[HSE06 ΔSCF on r2SCAN geometries] amorphous In-Ga-Zn-O (In:Ga:Zn = 1:1:4), In atom (neighbours O at 2.07, 2.11, 2.12, 2.16 and 2.19 Å; nearest metal Zn at 3.05 Å), defect-free, melt-quenched sample 5 (remark: not checked against measurements; a learned potential made the glass): In 3d chemical shift in binding energy, referenced to the average of all In sites in the defect-free film = -0.15 eV
[HSE06 on r2SCAN+rVV10 geometries] polar orthorhombic (Pca21) ZrO2 with Ca on 3.12% of the cation sites, compensating vacancies on 1.56% of the O sites and uncompensated vacancies on 3.12% of the O sites, stress-free, one quasi-random Zr31CaO61 cell, uniform polarization reversal through the tetragonal structure (remark: not checked against measurements): ferroelectric switching energy barrier = 33.1 meV per formula unit
[r2SCAN+rVV10] isolated Ga adatom on graphene (remark: this method missed its lab check on metal adatoms): ΔE_ads from the free atom (negative = exothermic) = -0.918 eV
[rev-vdW-DF2] hydroxylated α-cristobalite SiO2(101) (single silanols, 4.9 OH/nm²), band of the rock of CH3 bonded to N (mixed with the antisymmetric N-C stretch of CH3 bonded to N; bend of OH bonded to Si; the 2nd highest in wavenumber of 3 such; 10 modes per cell) at the reacting site after the step O-SiMe3* + Sn(NMe2)4 → O-Sn(NMe2)3* + SiMe3(NMe2) (earlier: SiMe3(NMe2) binds at O-H and loses NMe2 as HNMe2), 1.6 nm² supercell (remark: such values missed their lab check in r2SCAN+rVV10; the product may have lower forms): harmonic vibrational frequency (intensity-weighted average) = 1085 cm-1
[RPBE on r2SCAN geometries] cubic TaC in Fm-3m, vacancy-mediated migration of iridium, on the Ta sublattice, in a pair with one Ta vacancy (remark: not checked against measurements): solute–vacancy binding enthalpy at 0 K (positive when the pair is bound) = 0.39 eV
[PBEsol] AlN(10-10) fully covered with Al–NH2 and N–H groups (one adsorbate per top-layer Al or N), band of the bend of NH bonded to Al and Hf (mixed with the Al-N stretch of NH2 bonded to Al; the lower in wavenumber of 2 such; one mode per cell) at the reacting site after the step N-H* + HfCl4 → N-HfCl3* + HCl, 0.9 nm² supercell (remark: not checked against measurements; the product may have lower forms; rough, from few k-points): total in-plane IR intensity per cell (both components added) = 71 km/mol
[r2SCAN+rVV10//rev-vdW-DF2] cleavage of Si3H8* into SiH3SiH2SiH2* + H* on a NbSi2(10-12) slab terminated by Si and pre-covered by 7.8 CH3O per nm², 1.53 nm² surface supercell (remark: the same calculation in rev-vdW-DF2 missed its lab check on clean surfaces' barriers; the barrier may be too high, as the path starts above the reactants' lowest state; the surface itself rearranges; the layer rearranges into a higher form than its reference, and a lower one may exist; it binds differently on the clean surface): E_TS(covered) − E_TS(clean), both relative to the gas phase = 3.07 eV
[PBEsol on HSE06 geometries] wurtzite GaN in P63mc, calcium–arsenic complex (CaGa–AsN), charge +2, spin 1/2, about C1 symmetry, nucleus: N with 3 Ga at 1.89 to 1.94 Å and 1 Ca at 2.17 Å, 3.13 Å from the atom with the most spin: ¹⁴N isotropic hyperfine coupling constant = 6.69 MHz, nitrogen-14 anisotropic hyperfine parameter (A∥ − a)/2 = 4.51 MHz, quadrupolar coupling constant C_Q for nitrogen-14 = -2.23 MHz, N↑ − N↓ in the atom's Voronoi cell = 0.092 electrons
[r2SCAN with half a core hole] amorphous ternary oxide containing indium and zinc in a mole ratio of 2 to 1, O atom (neighbours Zn at 1.92 Å (which has 4 O), In at 2.05 Å (5 O), In at 2.12 Å (5 O); 2.5 Å from the defect) at an O vacancy (charge +2; the missing O was bonded to 3 In and 1 Zn; nearest metals In at 2.3 Å, In at 2.5 Å, In at 2.6 Å, In at 2.8 Å and Zn at 2.9 Å), spectral broadening 1 eV, measured ZnO peak used as the energy calibration standard (remark: such values missed their lab check; a learned potential made the glass; includes a lasting rearrangement of the glass): O K-edge onset energy (σ = 0.25 Mb) = 530.89 eV, intensity-weighted mean energy of the O K-edge absorption (528–548 eV) = 538.59 eV, energy of the 1st of 5 peaks in the oxygen K-edge X-ray absorption spectrum = 533.4 eV, O K-edge NEXAFS peak energy (2nd peak out of 5) = 537.3 eV, oxygen K-edge NEXAFS peak position (3rd peak out of 5) = 539.6 eV, energy of the 4th of 5 peaks in the oxygen K-edge X-ray absorption spectrum = 541.6 eV
[r2SCAN on r2SCAN+rVV10 geometries] amorphous organosilicate dielectric (SiCOH) with a CH2 bridge fraction of 0.25 (model composition Si32C16O48H32), reaction Si-O + CH3OH → Si-OCH3 + H-O of one molecule with one Si-O bond, attack on the Si of an SiO4 unit at one 1.63 Å bond chosen for a low saddle point, leaving O shared by 2 Si with a bridging angle of 134° (remark: not checked against measurements; the glass is a bond-switching model): initial-state energy (molecule next to the bond) referenced to the free gas and the bare glass = -0.25 eV
[LAK on r2SCAN geometries] amorphous ternary oxide containing indium and gallium in a mole ratio of 1 to 1, In atom (bonded to 5 O and 1 H; to 5 O without the defect; 2.29 Å from the defect) at interstitial H (charge -1; as H on metal; nearest metals Ga at 1.5 Å, In at 2.3 Å, Ga at 3.2 Å, In at 3.3 Å and Ga at 3.3 Å) (remark: such values missed their lab check, which had only other elements; a learned potential made the glass; usually not the lowest form at this charge): indium-115 quadrupolar coupling C_Q = -289 MHz
[r2SCAN-D4//ωB97X-D3(BJ)] gas-phase ligand exchange Mo(CH2CHCH2)Cp(CO)2 + SiH3N(CH3)2 → Mo(N(CH3)2)Cp(CO)2 + SiH3CH2CHCH2 (remark: not checked against measurements): enthalpy of reaction at 298 K = 81.4 kJ/mol